The reaction O-H* + Hf(MeCp)2Me2 → O-Hf(MeCp)2Me* + CH4 (Hf(MeCp)2Me2 = dimethylbis(methylcyclopentadienyl)hafnium) at a full inhibitor layer of acetic acid (bound by AcOH + OH* → C2H3O2* + H2O; 3.4 per nm²) on a-SiO$_{2}$ with a surface OH coverage of 4.1 per nm² (1.45 nm² periodic slab model) was studied in r2SCAN+rVV10 (remark: not checked against measurements; one patch of a glass that a learned potential made; the slab has a lower form), where its saddle-point energy relative to the isolated reactants equals 0.74 eV, its transition-state energy relative to the adsorbed state equals 1.61 eV, its ΔE‡ shift of the TS level by the inhibitor (inhibited − uninhibited, best site on each) equals 1.26 eV and its overall reaction energy, separated reactants to separated products equals -1.07 eV. Within optB88-vdW//r2SCAN+rVV10, the reaction [CH2O]* + HfCp2Me2 → Me* + [CH2O]Hf(C5H5)2Me* (HfCp2Me2 = bis(cyclopentadienyl)dimethylhafnium) at a full inhibitor layer of trimethoxy(propyl)silane (bound by Si(nPr)(OMe)3 → SiC5H13O2* + CH2O* + ½ H2; 2.0 per nm²) on clean W(110) surface (1.48 nm² periodic slab model) (remark: not checked against measurements; an unconfirmed saddle) is found to have a saddle-point energy relative to the isolated reactants of 0.78 eV and a transition-state energy relative to the adsorbed state of 1.80 eV. The reaction N-H* + HfCpCl3 → N-Hf(C5H5)Cl2* + HCl (HfCpCl3 = trichloro(cyclopentadienyl)hafnium) at a full inhibitor layer of acetylacetone (enol) (bound by Hacac + NH2* → C5H7O2* + NH3; 3.4 per nm²) on amorphous Si$_{3}$N$_{4}$ with surface densities of 4.3 NH$_{2}$ and 4.3 NH per nm² (1.16 nm² periodic slab model) was studied in rev-vdW-DF2//r2SCAN+rVV10 (remark: not checked against measurements; from a constrained structure, not a true saddle; its edge-sharing tetrahedra may be unusually reactive; one patch of a glass that a learned potential made; the slab has a lower form), where its saddle-point energy relative to the isolated reactants equals 5.10 eV, its transition-state energy relative to the adsorbed state equals 6.10 eV and its ΔE‡ shift of the TS level by the inhibitor (inhibited − uninhibited, best site on each) equals 5.60 eV. The reaction MoF6 → MoF5* + F* at a full inhibitor layer of ethanol (bound by EtOH + OH* → C2H5O* + H2O; 5.4 per nm²), less one molecule per cell, on a-Al$_{2}$O$_{3}$ with a surface OH coverage of 7.2 per nm² (1.11 nm² periodic slab model) was studied in optB88-vdW//r2SCAN+rVV10 (remark: not checked against measurements; one patch of a glass that a learned potential made; the slab has a lower form), where its saddle-point energy relative to the isolated reactants equals 0.48 eV, its transition-state energy relative to the adsorbed state equals 1.45 eV and its ΔE‡ shift of the TS level by the inhibitor (inhibited − uninhibited, best site on each) equals 2.11 eV.